Simulation summary

compound & symmetry & functional & transverse speed of sound in a polycrystal [km/s] & elastic Debye temperature [K] \\
\hline
VNbCN & P-6m2, #187 & DFT (PBEsol) & 5.229 & 802.0 \\